Simulation summary

Within r2SCAN+rVV10, PbTe (space group Cmcm) is found to have a mean Bader basin volume (Pb) of 28.2 Å³ and a mean Bader basin volume (Te) of 39.4 Å³.